Computed values

We ran hybrid DFT (HSE06) on CrMn$_{3}$Te$_{8}$ (R$\bar{3}$m) and found that its calculated E$_{gap}$ is 0.0 eV.

We ran DFT (PBEsol) on Si$_{3}$Ge$_{6}$C (R3m) (+2% uniaxial strain parallel to [0001]) and found that its calculated E$_{gap}$ is 0.0 eV.